* [Zn(P2O7)(H2O)4]2- in aqueous media, octahedral, singlet, ligand bound by 2 phosphoryl O; ligand, in any protonation state: pyrophosphate: ωB97M-V/SMD//B3LYP-D4 with no outer waters net atomic charge of zinc from intrinsic atomic orbitals 1.56 e, IAO charge on the P2O7 ligand -3.57 e, IAO group charge averaged over the water ligands 0.00 e, IAO partial charge of the most positively charged hydrogen atom 0.430 e